We ran r²SCAN on a neutral interstitial O atom (O$_{\mathrm{i}}$) in TiMo$_{3}$Se$_{7}$Te (space group P1, triclinic) (relative to the pure elements, supercell of 24 atoms) (remark: doubtful: it includes the strain energy of another functional's geometry) and found that its E$_{form}$ is -1.28 eV.

When a neutral Pd-on-Tl antisite defect (PdTl) in YPdTl (space group P31m, trigonal) (relative to the pure elements, supercell of 27 atoms) is calculated with PBEsol, the E$_{form}$ is -0.06 eV.

We ran r²SCAN on a neutral interstitial O atom (O$_{\mathrm{i}}$) in FeCo$_{3}$ (space group I4/mmm, tetragonal) (32-atom host supercell, Co-rich regime) and found that its E$_{form}$ is -0.38 eV.

We ran HSE06 on a neutral vanadium-on-Mn antisite defect in manganese pyrovanadate (space group P$\bar{1}$, triclinic) (relative to the pure elements, supercell of 66 atoms) (remark: doubtful: it includes the strain energy of another functional's geometry) and found that its E$_{form}$ is -1.38 eV.

When a neutral missing Co atom (VCo) in LuCo$_{3}$B$_{2}$ (space group P6/mmm, hexagonal) (relative to the pure elements, supercell of 36 atoms) is calculated with r²SCAN, the E$_{form}$ is 2.28 eV.

We ran PBEsol on a neutral missing Ge atom (VGe) (5-fold site) in Ca$_{2}$AgZn$_{4}$Ge$_{3}$ (space group P$\bar{4}$m2, tetragonal) (relative to the pure elements, supercell of 30 atoms) and found that its E$_{form}$ is 1.41 eV.

When a neutral Sc-on-Te antisite in Sc6RhTe2 (space group P31m) (27-atom cell, from the pure elements) is calculated with WC (remark: doubtful: it includes the strain energy of another functional's geometry), the E$_{form}$ is 3.33 eV.

When a neutral Mg-on-Co antisite in MgRuCo2C (space group P4/mmm) (30-atom cell, from the pure elements) is calculated with PBEsol, the E$_{form}$ is 0.48 eV.

We ran r²SCAN on a neutral missing S atom (VS) (site 4 of 5) in ordered Hf$_{0.5}$Ti$_{0.5}$S$_{1.25}$Se$_{0.75}$ (space group Pm, monoclinic) (relative to the pure elements, supercell of 24 atoms) (remark: doubtful: it includes the strain energy of another functional's geometry) and found that its E$_{form}$ is 3.79 eV.

We ran BEEF-vdW on a neutral missing Mo atom (VMo) (site 1 of 4) in TaMo$_{7}$ (space group P4/mmm, tetragonal) (32-atom host supercell, Ta-rich regime) (remark: doubtful: it includes the strain energy of another functional's geometry) and found that its E$_{form}$ is 3.70 eV.

When a neutral missing Nb atom (VNb) (next to 7 Al, 5 Co and 4 Nb) in NbCoAl (space group Amm2, orthorhombic) (relative to the pure elements, supercell of 36 atoms) is calculated with GAM (remark: doubtful: it includes the strain energy of another functional's geometry), the E$_{form}$ is 5.34 eV.

When a neutral Ni vacancy in CaNi4Al8 (space group C2/m) (26-atom cell, from the pure elements) is calculated with PBEsol, the E$_{form}$ is 2.26 eV.

We ran mBEEF on a neutral missing Si atom (VSi) in Sc$_{4}$Ga$_{3}$Si (space group Pmm2, orthorhombic) (relative to the pure elements, supercell of 32 atoms) (remark: doubtful: it includes the strain energy of another functional's geometry) and found that its E$_{form}$ is 2.61 eV.

We ran LDA on a neutral Ti interstitial in KTi2F7 (space group Cmmm) (30-atom cell, from the pure elements) (remark: doubtful: it includes the strain energy of another functional's geometry) and found that its E$_{form}$ is 2.46 eV.

When a neutral missing Ti atom (VTi) in Ti$_{2}$Co (space group I4/mcm, tetragonal) (24-atom host supercell, Co-rich regime) is calculated with MACE-MPA-0 (machine-learned potential), the E$_{form}$ is 1.77 eV.

When a neutral Rb vacancy in Rb2Se5 (space group C2/m) (28-atom cell, Se-rich) is calculated with OFR2, the E$_{form}$ is 0.65 eV.

We ran rev-vdW-DF2 on a neutral missing Ge atom (VGe) in ordered Ge$_{0.125}$Si$_{0.875}$ (space group Pmn2$_{1}$, orthorhombic) (32-atom host supercell, Si-rich regime) (remark: doubtful: it includes the strain energy of another functional's geometry) and found that its E$_{form}$ is 2.87 eV.

When a neutral missing K atom (VK) in K$_{2}$NbRuO$_{6}$ (space group Fm$\bar{3}$m, cubic) (relative to the pure elements, supercell of 30 atoms) is calculated with PBEsol, the E$_{form}$ is 3.53 eV.

When a neutral interstitial Cu atom (Cu$_{\mathrm{i}}$) in Li$_{2}$CaThTe$_{4}$ (space group P2/m, monoclinic) (relative to the pure elements, supercell of 32 atoms) is calculated with SCAN+rVV10 (remark: doubtful: it includes the strain energy of another functional's geometry), the E$_{form}$ is 0.91 eV.

When a neutral As vacancy (9-fold site) in HfZrGe2As2 (space group P4mm) (24-atom cell, from the pure elements) is calculated with r²SCAN+rVV10, the E$_{form}$ is 2.52 eV.

When a neutral In-on-Al antisite (site 2 of 2) in In2Al3P5 (space group I-4m2) (30-atom cell, from the pure elements) is calculated with rev-vdW-DF2, the E$_{form}$ is 0.94 eV.

We ran PBEsol on a neutral O interstitial in RbNaTeBr6 (space group P312) (27-atom cell, from the pure elements) and found that its E$_{form}$ is -0.15 eV.

We ran PET-OMat-S (machine-learned potential) on a neutral missing Cs atom (VCs) in cubic perovskite cesium manganese trichloride (relative to the pure elements, supercell of 40 atoms) and found that its E$_{form}$ is 3.39 eV.

We ran HSE06 on a neutral missing In atom (VIn) in Zr$_{6}$MnIn$_{2}$ (space group P$\bar{6}$2m, hexagonal) (relative to the pure elements, supercell of 27 atoms) (remark: doubtful: it includes the strain energy of another functional's geometry) and found that its E$_{form}$ is 3.10 eV.